Computed values

Formula, Symmetry, System, Theory, Remark, Result, lab value
Ca3 Fe1 Mo1 O7, Cm, -, r2SCAN+U, -, total magnetic moment per atom 0.00 μB per atom, -
Ca3 Ga4 O9, Cmm2, -, HSE, -, calculated bandgap energy 4.43 eV, -
LaCu9Ga2, I41/amd, -, r²SCAN, -, intrinsic resistivity at 300 K 30.7 μΩ cm, -
Ba3 O7 Sn2, I4/mmm, "gap: own, wavelength: 589, thickness: 500", "r2SCAN with independent particles and r2SCANh's gap, where absorption reaches 1 per μm", "by direct transitions alone, 0.37 eV above the indirect gap", photon energy at α = 1 × 10⁴ cm⁻¹ 3.92 eV, -
ordered K0.625Na0.375Ta0.625Nb0.375O3, P1, -, "MPB, on r2SCAN with the gap of HSE06", -, lower wavelength bound of a waveguide's anomalous-dispersion regime 696 nm, -
In1 Rh1 Sm4, F-43m, (511) surface, r²SCAN, -, surface formation energy 1.12 J/m^2, -
Al1 Co4 Fe3, P4/mmm, -, r²SCAN, -, shear elastic modulus 122 GPa; E 305 GPa, -
Ba3Al2As4, Pnma, -, HSEsol, -, calculated direct gap E_g^dir 1.66 eV; calculated energy gap including spin-orbit interaction 1.59 eV; ρ 4.96 g/cc; formation energy with respect to competing phases -15 meV atom⁻¹, "Ba3Al2As4 (orthorhombic): density 4.909 g/cm³ (200 K, from X-ray cell)"